Simulation summary

Crystal & System & Method & Remark & Result \\
\hline
InGaZnO$_4$ in a low-density amorphous state at 4.75 g/cm³ & In atom (neighbours O at 2.07, 2.11 and 2.12 Å; nearest metal Ga at 2.96 Å; 1.72 Å from the defect) with the most spin in its sphere at an O vacancy with one H 4.1 Å away (charge 0; as H on metal; the missing O was bonded to 1 In and 2 Ga; the metals nearest to the vacant site are In at 1.7 Å, Ga at 2.3 Å, Zn at 2.3 Å, Zn at 3.8 Å and Ga at 3.8 Å) & r²SCAN & a learned potential made the glass; this form is never the stable one in HSE06 & net s spin on the atom (in its PAW sphere) 0.172 electrons; net p spin on the atom (in its PAW sphere) 0.097 electrons; net d spin on the atom (in its PAW sphere) 0.000 electrons \\
amorphous mixed oxide of indium, gallium and zinc in the atomic proportions 3:2:1 & In atom (neighbours O at 2.08, 2.10, 2.15, 2.15 and 2.18 Å; nearest metal Ga at 3.05 Å; 4.96 Å from the defect) at an O vacancy holding one H (charge 0; as H on metal; the missing O was bonded to 1 In, 1 Ga and 2 Zn; nearest metals Zn at 1.9 Å, Ga at 1.9 Å, Zn at 2.4 Å, In at 2.4 Å and Ga at 2.6 Å) & LAK on r2SCAN geometries & a learned potential made the glass; this form is never the stable one in HSE06 & net s spin on the atom (in its PAW sphere) 0.001 electrons; net p spin on the atom (in its PAW sphere) 0.001 electrons; net d spin on the atom (in its PAW sphere) 0.001 electrons \\
amorphous mixed oxide of indium, gallium and zinc in the atomic proportions 2:3:1 & O atom (neighbours Ga at 1.90 Å (which has 4 O), In at 2.11 Å (5 O), In at 2.25 Å (5 O), In at 2.29 Å (4 O); 2.61 Å from the defect) at an O vacancy with one H 3.4 Å away (charge 0; as H on metal; the missing O was bonded to 2 In and 2 Ga; the metals nearest to the vacant site are In at 2.2 Å, In at 2.3 Å, Zn at 2.4 Å, In at 2.7 Å and Ga at 3.2 Å) & LAK on r2SCAN geometries & a learned potential made the glass; this form is never the stable one in HSE06 & net s spin on the atom (in its PAW sphere) 0.017 electrons; net p spin on the atom (in its PAW sphere) 0.056 electrons \\
amorphous mixed oxide of indium, gallium and zinc in the atomic proportions 1:3:6 & H atom (neighbours Zn at 1.78 Å (which has 3 O), In at 1.86 Å (4 O); nearest O at 2.70 and 2.70 Å) at an O vacancy holding one H (charge 0; as H on metal; the missing O was bonded to 1 In, 1 Ga and 1 Zn; nearest metals Ga at 2.1 Å, Zn at 2.2 Å, In at 2.2 Å, Zn at 3.3 Å and Zn at 3.5 Å) & r²SCAN & a learned potential made the glass; it may ionize in a larger cell; this form is never the stable one in HSE06 & net s spin on the atom (in its PAW sphere) 0.007 electrons \\
amorphous ternary oxide containing indium and zinc in a mole ratio of 1 to 5 & Zn atom (neighbours O at 1.97, 2.00 and 2.02 Å; nearest metal Zn at 2.72 Å; 1.91 Å from the defect) with the most spin in its sphere at an O vacancy with one H 2.1 Å away (charge 0; as H on metal; the missing O was bonded to 4 Zn; the metals nearest to the vacant site are Zn at 1.9 Å, Zn at 2.0 Å, Zn at 2.1 Å, Zn at 2.4 Å and Zn at 2.7 Å) & LAK on r2SCAN geometries & a learned potential made the glass; it may ionize in a larger cell; this form is never the stable one in HSE06 & net s spin on the atom (in its PAW sphere) 0.072 electrons; net p spin on the atom (in its PAW sphere) 0.054 electrons; net d spin on the atom (in its PAW sphere) -0.003 electrons \\
amorphous In-Ga oxide (In:Ga = 1:2) & Ga atom (neighbours O at 1.81, 1.85, 1.98 and 1.98 Å; nearest metal In at 2.90 Å; 4.48 Å from the defect) at an O vacancy holding one H (charge 0; as H on metal; the missing O was bonded to 1 In and 2 Ga; nearest metals Ga at 1.7 Å, Ga at 1.9 Å, Ga at 3.0 Å, Ga at 3.2 Å and In at 3.3 Å) & HSE06 on r2SCAN geometries & a learned potential made the glass; it may ionize in a larger cell; this form is never the stable one in HSE06 & net s spin on the atom (in its PAW sphere) 0.057 electrons; net p spin on the atom (in its PAW sphere) 0.064 electrons; net d spin on the atom (in its PAW sphere) 0.014 electrons \\
amorphous mixed oxide of indium, gallium and zinc in the atomic proportions 2:1:2 & Ga atom (neighbours O at 1.79, 1.85 and 1.96 Å; nearest metal Zn at 2.88 Å; 1.83 Å from the defect) with the most spin in its sphere at an O vacancy with one H 3.8 Å away (charge 0; as H on metal; the missing O was bonded to 2 In and 1 Zn; the metals nearest to the vacant site are Zn at 1.6 Å, Ga at 1.8 Å, Zn at 2.2 Å, Zn at 3.1 Å and In at 3.1 Å) & LAK on r2SCAN geometries & a learned potential made the glass; this form is never the stable one in HSE06 & net s spin on the atom (in its PAW sphere) 0.078 electrons; net p spin on the atom (in its PAW sphere) 0.089 electrons; net d spin on the atom (in its PAW sphere) 0.014 electrons \\
amorphous mixed oxide of indium, gallium and zinc in the atomic proportions 2:1:1 & In atom (neighbours O at 2.09, 2.12, 2.18 and 2.24 Å; H at 2.09 Å; nearest metal Zn at 3.11 Å; 2.09 Å from the defect) at an O vacancy with one H 2.0 Å away (charge 0; as H on metal; the missing O was bonded to 2 In and 2 Zn; the metals nearest to the vacant site are In at 2.1 Å, In at 2.2 Å, Zn at 2.2 Å, Zn at 2.4 Å and Zn at 3.4 Å) & r²SCAN & a learned potential made the glass; it may ionize in a larger cell; this form is never the stable one in HSE06 & net s spin on the atom (in its PAW sphere) 0.020 electrons; net p spin on the atom (in its PAW sphere) 0.021 electrons; net d spin on the atom (in its PAW sphere) 0.007 electrons \\
amorphous In-Ga-Zn oxide (In:Ga:Zn = 1:1:4) & In atom (neighbours O at 2.08, 2.13 and 2.14 Å; nearest metal Zn at 2.78 Å; 2.48 Å from the defect) with the most spin in its sphere at an O vacancy holding one H (charge 0; as H on metal; the missing O was bonded to 1 In and 2 Zn; nearest metals Zn at 1.6 Å, In at 2.1 Å, In at 2.5 Å, Ga at 3.0 Å and Zn at 3.0 Å) & r²SCAN & a learned potential made the glass; this form is never the stable one in HSE06 & net s spin on the atom (in its PAW sphere) 0.219 electrons; net p spin on the atom (in its PAW sphere) 0.109 electrons; net d spin on the atom (in its PAW sphere) -0.008 electrons \\
amorphous mixed oxide of indium, gallium and zinc in the atomic proportions 1:1:2 & H atom (neighbours Zn at 1.69 Å (which has 3 O), Zn at 1.75 Å (4 O); nearest O at 2.57 and 2.82 Å) at an O vacancy with one H 4.7 Å away (charge 0; as H on metal; the missing O was bonded to 1 In and 2 Zn; the metals nearest to the vacant site are In at 1.6 Å, Zn at 2.2 Å, Zn at 2.4 Å, Zn at 3.1 Å and Ga at 3.4 Å) & HSE06 on r2SCAN geometries & a learned potential made the glass; it may ionize in a larger cell; this form is never the stable one in HSE06 & net s spin on the atom (in its PAW sphere) 0.003 electrons \\
non-crystalline Ga$_2$O$_3$ & Ga atom (neighbours O at 1.81, 1.84, 1.84 and 1.88 Å; nearest metal Ga at 3.10 Å; 4.6 Å from the defect) at an O vacancy holding one H (charge 0; as H on metal; the missing O was bonded to 3 Ga; nearest metals Ga at 1.7 Å, Ga at 2.5 Å, Ga at 2.7 Å, Ga at 3.2 Å and Ga at 3.7 Å) & LAK on r2SCAN geometries & a learned potential made the glass; this form is never the stable one in HSE06 & net s spin on the atom (in its PAW sphere) 0.003 electrons; net p spin on the atom (in its PAW sphere) 0.003 electrons; net d spin on the atom (in its PAW sphere) 0.001 electrons \\
amorphous ternary oxide containing gallium and zinc in a mole ratio of 2 to 1 & Ga atom (neighbours O at 1.88, 1.89, 1.90, 1.99 and 2.12 Å; nearest metal Ga at 2.88 Å; 6.07 Å from the defect) at an O vacancy holding one H (charge 0; as H on metal; the missing O was bonded to 2 Ga and 2 Zn; nearest metals Zn at 1.9 Å, Ga at 2.0 Å, Zn at 2.4 Å, Ga at 2.4 Å and Zn at 3.4 Å) & r²SCAN & a learned potential made the glass; it may ionize in a larger cell; this form is never the stable one in HSE06 & net s spin on the atom (in its PAW sphere) 0.008 electrons; net p spin on the atom (in its PAW sphere) 0.004 electrons; net d spin on the atom (in its PAW sphere) 0.001 electrons \\
amorphous mixed oxide of indium, gallium and zinc in the atomic proportions 1:2:1 & H atom (neighbours Zn at 1.80 Å (which has 4 O), In at 1.97 Å (5 O), In at 2.34 Å (5 O); nearest O at 2.27 and 2.35 Å) at an O vacancy holding one H (charge 0; as H on metal; the missing O was bonded to 1 In, 2 Ga and 1 Zn; nearest metals Ga at 1.8 Å, In at 1.9 Å, Zn at 2.6 Å, Ga at 2.6 Å and In at 3.6 Å) & HSE06 on r2SCAN geometries & a learned potential made the glass; this form is never the stable one in HSE06 & net s spin on the atom (in its PAW sphere) 0.026 electrons \\
amorphous mixed oxide of indium, gallium and zinc in the atomic proportions 1:4:1 & H atom (neighbours Ga at 1.82 Å (which has 4 O), Ga at 1.85 Å (5 O); nearest O at 2.64 and 2.69 Å) at an O vacancy holding one H (charge 0; as H on metal; the missing O was bonded to 2 Ga; nearest metals Ga at 1.7 Å, Ga at 2.1 Å, Ga at 2.7 Å, Zn at 2.8 Å and Zn at 3.1 Å) & HSE06 on r2SCAN geometries & a learned potential made the glass; it may ionize in a larger cell; this form is never the stable one in HSE06 & net s spin on the atom (in its PAW sphere) 0.032 electrons \\
amorphous mixed oxide of indium, gallium and zinc in the atomic proportions 5:1:6 & O atom (neighbours Zn at 1.94 Å (which has 4 O), Zn at 1.96 Å (4 O), In at 2.10 Å (6 O); 3.28 Å from the defect) at an O vacancy holding one H (charge 0; as H on metal; the missing O was bonded to 2 In and 2 Zn; nearest metals In at 1.7 Å, In at 2.1 Å, Zn at 2.5 Å, Zn at 2.7 Å and Zn at 2.9 Å) & r²SCAN & a learned potential made the glass; it may ionize in a larger cell; this form is never the stable one in HSE06 & net s spin on the atom (in its PAW sphere) 0.004 electrons; net p spin on the atom (in its PAW sphere) 0.043 electrons \\
amorphous ternary oxide containing indium and gallium in a mole ratio of 1 to 5 & H atom (neighbours Ga at 1.58 Å (which has 4 O); nearest O at 2.60 and 2.62 Å) at an O vacancy with one H 2.1 Å away (charge 0; as H on metal; the missing O was bonded to 3 Ga; the metals nearest to the vacant site are Ga at 1.7 Å, Ga at 2.2 Å, Ga at 2.4 Å, Ga at 3.2 Å and Ga at 3.4 Å) & LAK on r2SCAN geometries & a learned potential made the glass; this form is never the stable one in HSE06 & net s spin on the atom (in its PAW sphere) 0.011 electrons \\
amorphous mixed oxide of indium, gallium and zinc in the atomic proportions 2:1:3 & H atom (neighbours In at 1.90 Å (which has 5 O), In at 2.06 Å (5 O); nearest O at 2.60 and 2.72 Å) at an O vacancy holding one H (charge 0; as H on metal; the missing O was bonded to 1 In and 2 Zn; nearest metals Zn at 1.9 Å, In at 2.2 Å, Zn at 2.2 Å, In at 2.8 Å and Zn at 3.1 Å) & HSE06 on r2SCAN geometries & a learned potential made the glass; it may ionize in a larger cell; this form is never the stable one in HSE06 & net s spin on the atom (in its PAW sphere) 0.020 electrons \\